1. copper dialuminide [I4/mcm], missing Cu atom: r2SCAN meta-GGA (remark: not checked against measurements) migration volume along c 1.3 Å^3, effective attempt frequency from the Vineyard formula, c direction 24 THz, absolute value of the imaginary vibrational frequency at the transition state for the jump along the c axis 3.3 THz
2. the reactant complex of the gas-phase protolysis Cu(acac)2 + N2H4 → Cu(NH2NH)(acac) + Hacac, doublet; Hacac: acetylacetone (enol), acac: acetylacetonate: ωB97M-V//ωB97X-D3(BJ) (remark: not checked against measurements) ΔH_298 with respect to the isolated reactants -45.9 kJ mol⁻¹
3. electron-induced ion-pair dissociation of gaseous AlCl2(NSi2H6) into the AlCl2⁻ anion and a rearranged NSi2H6⁺ cation: CCSD(T)//ωB97X-D3(BJ) (remark: not checked against measurements) thermochemical threshold at 0 K 8.30 eV
4. Si(100)-(2×1), with one Cl on each dimer atom, one impact of a neutral 50 eV Ar atom, incident along the normal, aimed at a point 0.1 Å from the highest atom, which is Cl, on a line that passes 0.10 Å from Cl 1.9 Å above the top and 0.67 Å from Si at the top, slab at 0 K, depths below the host's highest atom, negative above it: r2SCAN molecular dynamics (remark: one trajectory, not a mean) ΔE_pot at 0.8 fs -0.01 eV, ΔE_pot at 5 fs 0.07 eV, ΔE_pot at 9.2 fs 1.08 eV, ΔE_pot at 13.5 fs 7.75 eV, ΔE_pot at 18.8 fs 26.52 eV, ΔE_pot at 20.1 fs 25.39 eV
5. adsorbed O3 on Rh(211): r2SCAN+rVV10//rev-vdW-DF2 (remark: the same calculation in rev-vdW-DF2 missed its lab check; some starts fell apart, so it may be short-lived; the slab's lower magnetic state isn't used) chemisorption or physisorption energy (negative if bound) -3.37 eV, formation energy (reference species: H2O(g), H2(g)) 5.89 eV
6. wurtzite gallium mononitride, complex of a missing Ga atom and a Mg dopant on a Ga site, charge -1, spin 3/2, about C1 symmetry, nucleus: Ga with 4 N at 1.93 to 1.95 Å, 3.85 Å from the atom with the most spin: PBEsol on HSE06 geometries ⁶⁹Ga quadrupolar coupling constant CQ 10.4 MHz, N↑ − N↓ in the atom's Voronoi cell -0.001 electrons
7. gaseous AsH2(OH), name: hydroxyarsine: ωB97M-V//ωB97X-D3(BJ) (remark: not checked against measurements) VIE 10.44 eV, adiabatic ionization energy 9.43 eV
8. diamond(100) slab with H surface coverage of 11.9 atoms per square nanometre, built from the bare (2×1) surface with symmetric dimers, reaction H(g) → H(surface), cell area 1.01 nm²: HSE06//r2SCAN+rVV10 (remark: r2SCAN+rVV10 missed its lab check on metals; r2SCAN+rVV10's magnetism here may be an artefact) avg. reaction energy, zero to current coverage -4.33 eV
9. rutile GeO2 [P42/mnm], As on Ge's site, charge -1, atom: O with 2 Ge at 1.84 to 1.85 Å and 1 As at 2.03 Å, 2.0 Å from the defect: PBEsol ΔSCF on r2SCAN geometries (remark: such values missed their lab check) ΔEB(O 1s) relative to the perfect crystal -0.99 eV
10. gas-phase dissociation InMe2(NEt2) → InMe2 + NEt2: ωB97M-V//ωB97X-D3(BJ) (remark: not checked against measurements) 0 K bond dissociation energy 2.66 eV
11. wurtzite AlN alloyed with Lu at 41.7% of the cation sites, zero external stress, random alloy modelled by one Al28Lu20N48 SQS: r2SCAN+rVV10 longitudinal sound velocity v33^D 6.03 km s⁻¹
12. Nb at the Mo(110)/TiN(111) coincidence interface with N-terminated TiN, Γ = 1/0.98 atoms/nm², 14:13 interface supercell, twisted by 0.8°, TiN lattice strained 0.2% and -2.7%: GGA-PBEsol (remark: not checked against measurements; an idealized interface, with no sites tried inside the TiN) solute binding energy at the most stable site relative to a substitutional site in bulk Mo, negative if bound -0.62 eV
13. near-interface oxygen vacancy in a-HfO2/a-InGa3Zn2O8, a-HfO2 side, 3.0 Å from interface 2, site with 3 Hf nearest neighbors, Fermi level at the valence band maximum of a-InGa3Zn2O8, O2 molecule reference: HISS (remark: one site in one model; not checked against measurements) ΔEf, charge state +1 2.19 eV, ΔEf, charge state 0 6.63 eV
14. tetragonal (P42/nmc) Hf0.5Zr0.5O2:Al with Al at a cation-site fraction of 12.5% and compensating V_O at an O-site fraction of 3.12%, in-plane lattice fixed to the polar phase's (001) plane at -2% biaxial strain, most stable orientation of this phase, one Hf14Zr14Al4O62 special quasirandom structure: GGA-PBEsol (remark: not checked against measurements; the tetragonal cell is distorted, and is tetragonal only on average) direction-averaged optical permittivity 5.11
15. gaseous Ir(CO)(PH3), name: carbonyl(phosphine)iridium: CCSD(T)//ωB97X-D3(BJ) (remark: not checked against measurements; includes a large, rough spin-orbit shift) adiabatic ionization energy 7.60 eV, VEA 0.95 eV, adiabatic EA 1.32 eV
16. clean monoclinic HfO2(-111) surface, surface Hf atom (bonded to 6 O, and to N of the adsorbate; 1.0 Å below the adsorbate-free surface's top heavy atom; one of 3 alike) beside the adsorbed product of the step Hf(NEtMe)4 → Hf(NEtMe)3* + NEtMe*, adsorbate coverage of 0.76 per nm²: PBEsol ΔSCF on r2SCAN+rVV10 geometries (remark: its lab check passed, but had no case like this; the product may have lower forms; less sure for a transition metal in a compound) Hf 4f7/2 core-level shift with respect to the substrate line -0.03 eV